Calculated properties

Al$_{3}$NiCo$_{2}$ in C2/m by HISS+SOC → computed energy gap 0.00 eV